r²SCANh gives Zr3WN6 (space group Ia-3, no. 206) a theoretical smallest direct band-gap energy Eg,dir of 1.88 eV, a theoretical band gap including spin-orbit coupling of 1.84 eV, a ρ of 7.25 g/cc and a formation energy ΔEcp relative to the most competing phases of 32 meV per atom.

r²SCAN gives a (10-10)-oriented HfW4C5 surface (space group P63/mmc, no. 194) a surface energy of 3.30 J m-2.

r²SCAN+U predicts that Ni2PtF6 (space group P42/mnm, no. 136) has a shear modulus of 19 GPa and a tensile modulus of 53 GPa.

r²SCAN+rVV10 gives Sn2Nb2O5 (space group C2/m) (remark: the magnetic order is undecided) a net spin moment of 0.02 Bohr magnetons per atom.

r²SCAN+rVV10 predicts that GaCrGeS5 (space group P2/c, no. 13) (remark: the magnetic order is undecided) has a maximum atomic magnetic moment μ_max of 2.74 Bohr magnetons, a net magnetization of 0.11 T and an energetic preference for ferromagnetism over the lowest-lying alternative ordering of -1 meV per magnetic atom.

PBEsol+DMFT at 600 K with a fixed double counting predicts that V4CP2 (space group P-62m, no. 189) has a minimum of the magnetic-ion character at the VBM and at the CBM (DMFT, 0 if gapless or if the gap is set by a wide band) of 0.00 %.

SCAN gives Ag4Cu5O10 (space group P-1, no. 2) a ΔEf of -0.50 eV/atom.

r²SCAN+U gives AuHfTiO5 (space group P21/c, no. 14) a net spin moment of 0.00 Bohr magnetons per atom.

r²SCAN+U gives Ca3V2O7 (space group Cmc21, no. 36) a ρ of 4.03 g/cc and a formation energy ΔEcp relative to the most competing phases of 13 meV per atom.

r²SCAN predicts that Ca3ScAlSb4 (space group C2, no. 5) has a theoretical VBM–CBM gap of 1.18 eV.

r²SCAN gives La3Ni26 (space group P-3m1, no. 164) a V/N of 12.9 Å^3/atom.

r²SCAN+U predicts that Au5VO4 (space group C2/c) has a V/N of 16.3 Å^3/atom.